Computed values

Formula & Space group & Case & Functional & Remark & Defect formation enthalpy ΔHf [eV] \\
\hline
orthorhombic LaCoAl4 & Pmma & neutral Al-site vacancy (next to 2 Co), 24-atom supercell, referenced to the pure elements & PET-OMat-S (machine-learned potential) & - & 2.03 \\
LiCu2P2 & I4/mmm & neutral Cu-on-P antisite, 25-atom cell, from the pure elements & vdW-DF-C09 & doubtful: it includes the strain energy of another functional's geometry & 1.56 \\
hexagonal LiHg3 & P6_3/mmc & neutral Li-site vacancy, +1.2% biaxial (0001) strain, 24-atom supercell, Hg-rich conditions & GGA-PBEsol & - & 0.14 \\
trigonal SnSi2Ge3 & P3m1 & neutral Ge-on-Si antisite defect (site 2 of 2), 24-atom supercell, referenced to the pure elements & GGA-PBE & - & -0.13 \\
trigonal ordered Sn0.375Ge0.375Si0.25 & P3m1 & neutral Si self-interstitial, 32-atom supercell, referenced to the pure elements & r²SCAN & doubtful: it includes the strain energy of another functional's geometry & 2.80 \\
hexagonal ordered W0.5Mo0.5Se2 & P-6m2 & neutral Cu interstitial, 24-atom supercell at +3% equibiaxial strain parallel to (0001), pure elements as reservoirs & PBE+D3(BJ) & - & 1.65 \\
2H-MoS2 & P6_3/mmc & neutral Mo-site vacancy, S-rich environment, 24 atoms per supercell & DFT-LDA & doubtful: it includes the strain energy of another functional's geometry & 3.35 \\
trigonal Ga5AlP6 & P3m1 & neutral P-on-Ga antisite defect (site 2 of 5), 36-atom supercell, referenced to the pure elements & GGA-PBE & - & 2.60 \\
rhombohedral PbB2SnO6 & R-3 & neutral Pb-on-Sn antisite defect, 40-atom supercell, referenced to the pure elements & optB86b-vdW & doubtful: it includes the strain energy of another functional's geometry & 2.84 \\
trigonal CdSnMoO6 & P312 & neutral H interstitial, 27-atom supercell, referenced to the pure elements & GGA-PBE & - & -0.81 \\
trigonal Ta2VN3 & P3 & neutral Ta-site vacancy (site 4 of 4), 36-atom supercell, referenced to the pure elements & PET-OMAD-S (machine-learned potential) & - & 4.39 \\
hexagonal ordered In0.5Ga0.5S0.5Se0.5 & P-6m2 & neutral S-site vacancy, 32-atom supercell, referenced to the pure elements & SevenNet-l3i5+D3(BJ) (machine-learned potential) & - & 2.51 \\
rhombohedral MgSc & R-3m & neutral Mg self-interstitial, Sc-rich environment, 32 atoms per supercell & GGA-PBEsol & - & 1.70 \\
CsCl-type CaTl & Pm-3m & neutral Tl-site vacancy, Tl-rich environment, 32 atoms per supercell & MACE-MPA-0 (machine-learned potential) & - & 1.11 \\
trigonal Hf3SnS8 & P-3m1 & neutral H interstitial, 36-atom supercell, referenced to the pure elements & GGA-PBE & doubtful: it includes the strain energy of another functional's geometry & 0.81 \\
tetragonal CoNiSi4 & P4/mmm & neutral Ni-on-Co antisite defect, 24-atom supercell, referenced to the pure elements & GGA-PBE & doubtful: it includes the strain energy of another functional's geometry & 0.30 \\
monoclinic Pt3NiSi4 & Pm & neutral Ni self-interstitial, 32-atom supercell, referenced to the pure elements & GGA-PBE & doubtful: it includes the strain energy of another functional's geometry & 0.69 \\
tetragonal ordered Ba0.5Sr0.5TiO3 & P4mm & neutral Ti-site vacancy (site 1 of 2), 30-atom supercell, referenced to the pure elements & MACE-MPA-0+D3(BJ) (machine-learned potential) & - & 14.15 \\
PdNi & P-6m2 & neutral Pd vacancy, 36-atom cell, Ni-rich & GGA-PBEsol & - & 1.64 \\
Zn5S3Se2 & Cm & neutral Zn vacancy (site 5 of 5), 30-atom cell, from the pure elements & SevenNet-l3i5 (machine-learned potential) & - & 3.73 \\
C11b NbSi2 & I4/mmm & neutral Si-on-Nb antisite defect, Si-rich environment, 27 atoms per supercell & PW91 & doubtful: it includes the strain energy of another functional's geometry & 2.26 \\
Mg3ZnO4 & Pm-3m & neutral Mg vacancy, 32-atom cell, from the pure elements & GGA-PBE & - & 7.28 \\
orthorhombic ordered Si0.5Ge0.5 & Pmma & neutral Ge-on-Si antisite defect, +3% equibiaxial strain in (010) ∥ cubic {110}, supercell size: 32 atoms, μ at the Si-rich limit & SevenNet-l3i5 (machine-learned potential) & - & -0.04 \\
AlAs & - & neutral As-on-Al antisite defect, Al-rich environment, 32 atoms per supercell & MACE-MPA-0+D3(BJ) (machine-learned potential) & - & 2.56 \\
trigonal ordered GaTe0.5Se0.25S0.25 & P3m1 & neutral Ga self-interstitial, 32-atom supercell, referenced to the pure elements & PET-OMAD-S+D3(BJ) (machine-learned potential) & - & 1.17 \\
tetragonal Ba2TiTaO6 & P4/mmm & neutral H interstitial, 30-atom supercell, referenced to the pure elements & BLYP & doubtful: it includes the strain energy of another functional's geometry & 1.91 \\
TiSTe & - & neutral Ti-on-Te antisite defect in a sheet, in-plane strain εxx = εyy = +1%, 36 atoms per cell, elemental reference states & r²SCAN & doubtful: it includes the strain energy of another functional's geometry & 2.73 \\
trigonal WVS3Se & P3m1 & neutral S-site vacancy (site 3 of 3), 24-atom supercell, referenced to the pure elements & PBE+D3(BJ) & - & 3.57 \\
NbRe3S4Te4 & R3m & neutral S-on-Re antisite, 24-atom cell, from the pure elements & GGA-PBE & doubtful: it includes the strain energy of another functional's geometry & 2.89 \\
rhombohedral ordered In0.75Ga0.25Se0.5S0.5 & R3m & neutral Ga-site vacancy, 32-atom supercell, +2.4% in-plane biaxial strain, (0001)-oriented in the ordered crystal's frame, pure-element reservoirs & PET-OMat-S+D3(BJ) (machine-learned potential) & - & 1.99 \\
BeBr2 & P3121 & neutral Br interstitial, 27-atom cell, Be-rich & MACE-MPA-0 (machine-learned potential) & - & 2.68 \\
monoclinic SnSi4C3Ge2 & Cm & neutral Ge self-interstitial, 30-atom supercell, referenced to the pure elements & AM05 & doubtful: it includes the strain energy of another functional's geometry & 1.38 \\